Calculated properties

With revPBE, we obtain for Fe₂OSe in R3̄m, rhombohedral (remark: not the ground state) a density of states within about 0.2 eV of the Fermi level of 0.789 states/eV per atom, a mean Fermi velocity of 2.069 10⁵ m/s, a spin polarisation near the Fermi level of -49.57 % and a largest spin moment on one atom of 3.376 μB.